Calculated properties

non-crystalline InGaZnO4, Ga atom (bonded to 4 O at 1.83 to 1.89 Å), pristine structure from quench run 5
functional: r2SCAN meta-GGA
remark: such values missed their lab check; a learned potential made the glass; the sign means little, as η is near 1
nuclear quadrupole coupling constant C_Q of ⁷¹Ga: -15.1 MHz
asymmetry parameter η of the electric field gradient tensor: 0.93

amorphous InGaZnO_x (In/Ga/Zn molar ratio 1/2/1), Ga atom (bonded to 5 O; 2.79 Å from the defect) at an O vacancy holding one H (charge -1; as H on metal; the missing O was bonded to 1 Ga and 3 Zn; nearest metals Zn at 1.7 Å, Zn at 1.8 Å, Zn at 2.3 Å, Ga at 2.8 Å and In at 3.5 Å)
functional: HSE06 on r2SCAN geometries
remark: such values missed their lab check; a learned potential made the glass; metals trap two of the electrons, and in HSE06 such forms are almost never as stable as charge +1
nuclear quadrupole coupling constant C_Q of ⁷¹Ga: -25.7 MHz

non-crystalline Ga2O3, Ga atom (bonded to 5 O; 3.73 Å from the defect) at interstitial H (charge -1; as H on metal; nearest metals Ga at 1.6 Å, Ga at 2.3 Å, Ga at 2.6 Å, Ga at 2.7 Å and Ga at 3.1 Å)
functional: LAK on r2SCAN geometries
remark: such values missed their lab check; a learned potential made the glass; usually not the lowest form at this charge; includes a lasting rearrangement of the glass
nuclear quadrupole coupling constant C_Q of ⁷¹Ga: -17.7 MHz

amorphous InGaZnO_x (In/Ga/Zn molar ratio 1/3/2), Ga atom (bonded to 4 O; 3.94 Å from the defect) at an O vacancy holding one H (charge -1; as H on metal; the missing O was bonded to 1 In and 2 Ga; nearest metals Ga at 1.8 Å, Ga at 2.0 Å, Ga at 2.8 Å, In at 3.0 Å and Zn at 3.3 Å)
functional: LAK on r2SCAN geometries
remark: such values missed their lab check; a learned potential made the glass; metals trap two of the electrons, and in HSE06 such forms are almost never as stable as charge +1; includes a lasting rearrangement of the glass
nuclear quadrupole coupling constant C_Q of ⁷¹Ga: 6.6 MHz

amorphous In-Ga-Zn oxide (In:Ga:Zn = 2:3:1), Ga atom (bonded to 4 O at 1.80 to 1.90 Å) (the lower in coupling of 2 such), defect-free, quenched sample 1
functional: HSE06 on r2SCAN geometries
remark: such values missed their lab check; a learned potential made the glass
nuclear quadrupole coupling constant C_Q of ⁷¹Ga: -20.4 MHz

amorphous In-Ga oxide (In:Ga = 3:1), Ga atom (bonded to 4 O; 3.45 Å from the defect) at interstitial H (charge -1; as H on metal; nearest metals In at 1.8 Å, In at 2.0 Å, Ga at 3.3 Å, Ga at 3.4 Å and Ga at 3.5 Å)
functional: LAK on r2SCAN geometries
remark: such values missed their lab check; a learned potential made the glass; usually not the lowest form at this charge; includes a lasting rearrangement of the glass
nuclear quadrupole coupling constant C_Q of ⁷¹Ga: -18.8 MHz

amorphous InGaZnO_x (In/Ga/Zn molar ratio 1/4/1), Ga atom (bonded to 4 O; 2.39 Å from the defect) at interstitial H (charge -1; as a hydroxyl; nearest metals Ga at 2.4 Å, Zn at 2.5 Å, Zn at 2.5 Å, Ga at 2.8 Å and In at 3.0 Å)
functional: r2SCAN meta-GGA
remark: such values missed their lab check; a learned potential made the glass; it may ionize in a larger cell; metals trap two of the electrons, and in HSE06 such forms are almost never as stable as charge +1
nuclear quadrupole coupling constant C_Q of ⁷¹Ga: 12.0 MHz
asymmetry parameter η of the electric field gradient tensor: 0.40

amorphous InGaZnO_x (In/Ga/Zn molar ratio 2/1/1), Ga atom (bonded to 5 O; 3.72 Å from the defect) at an O vacancy (charge 0; the missing O was bonded to 2 Ga and 1 Zn; nearest metals Ga at 1.4 Å, Ga at 1.5 Å, Zn at 2.1 Å, Ga at 2.8 Å and Ga at 3.7 Å)
functional: HSE06 on r2SCAN geometries
remark: such values missed their lab check; a learned potential made the glass; the sign means little, as η is near 1
nuclear quadrupole coupling constant C_Q of ⁷¹Ga: 9.4 MHz

amorphous InGaZnO_x (In/Ga/Zn molar ratio 3/1/1), Ga atom (with a share of the trapped electrons; neighbours O at 1.87, 1.91 and 1.95 Å; nearest metal In at 2.63 Å; 1.64 Å from the defect) at an O vacancy holding one H (charge -1; as H on metal; the missing O was bonded to 2 In and 2 Zn; nearest metals Ga at 1.6 Å, In at 1.6 Å, Zn at 2.1 Å, Ga at 3.2 Å and Zn at 3.4 Å)
functional: r2SCAN meta-GGA
remark: such values missed their lab check; a learned potential made the glass; it may ionize in a larger cell; metals trap two of the electrons, and in HSE06 such forms are almost never as stable as charge +1
nuclear quadrupole coupling constant C_Q of ⁷¹Ga: -18.5 MHz
asymmetry parameter η of the electric field gradient tensor: 0.61

amorphous indium gallium oxide with an atomic In:Ga ratio of 1:2, Ga atom (bonded to 4 O; 3.71 Å from the defect) at interstitial H (charge -1; as H on metal; nearest metals In at 1.8 Å, Ga at 1.9 Å, Ga at 3.2 Å, In at 3.3 Å and Ga at 3.7 Å)
functional: LAK on r2SCAN geometries
remark: such values missed their lab check; a learned potential made the glass; usually not the lowest form at this charge
nuclear quadrupole coupling constant C_Q of ⁷¹Ga: 20.8 MHz

amorphous In-Ga-Zn oxide (In:Ga:Zn = 1:3:6), Ga atom (with a share of the trapped electrons; neighbours O at 1.87, 1.91 and 1.96 Å; nearest metal In at 2.73 Å; 4.15 Å from the defect) at interstitial H (charge -1; as a hydroxyl; nearest metals Ga at 2.4 Å, Zn at 2.6 Å, In at 2.7 Å, In at 2.7 Å and Zn at 3.0 Å)
functional: HSE06 on r2SCAN geometries
remark: such values missed their lab check; a learned potential made the glass; metals trap two of the electrons, and in HSE06 such forms are almost never as stable as charge +1
nuclear quadrupole coupling constant C_Q of ⁷¹Ga: 17.8 MHz
asymmetry parameter η of the electric field gradient tensor: 0.63

amorphous gallium zinc oxide with an atomic Ga:Zn ratio of 2:1, Ga atom (bonded to 4 O at 1.80 to 1.87 Å) (the higher in coupling of 2 such), pristine structure from quench run 1
functional: r2SCAN meta-GGA
remark: such values missed their lab check; a learned potential made the glass
nuclear quadrupole coupling constant C_Q of ⁷¹Ga: 16.3 MHz
asymmetry parameter η of the electric field gradient tensor: 0.80

amorphous gallium zinc oxide with an atomic Ga:Zn ratio of 1:2, Ga atom (bonded to 4 O; 2.81 Å from the defect) at interstitial H (charge -1; as H on metal; nearest metals Zn at 1.7 Å, Zn at 1.7 Å, Zn at 2.8 Å, Ga at 2.8 Å and Zn at 3.1 Å)
functional: r2SCAN meta-GGA
remark: such values missed their lab check; a learned potential made the glass; usually not the lowest form at this charge
nuclear quadrupole coupling constant C_Q of ⁷¹Ga: 29.8 MHz
asymmetry parameter η of the electric field gradient tensor: 0.81

amorphous indium gallium oxide with an atomic In:Ga ratio of 1:5, Ga atom (bonded to 4 O; 3.47 Å from the defect) at an O vacancy holding one H (charge +1; as H on metal; the missing O was bonded to 3 Ga; nearest metals Ga at 1.8 Å, Ga at 1.8 Å, Ga at 2.2 Å, Ga at 3.5 Å and Ga at 3.9 Å)
functional: r2SCAN meta-GGA
remark: such values missed their lab check; a learned potential made the glass; the sign means little, as η is near 1
nuclear quadrupole coupling constant C_Q of ⁷¹Ga: 18.9 MHz
asymmetry parameter η of the electric field gradient tensor: 0.98